First-principles data

At the DFT (PBEsol) level, rhombohedral Ga<sub>2</sub>In<sub>2</sub>P<sub>3</sub>Sb in R3m shows a cell volume per atom of 25 Å³/atom.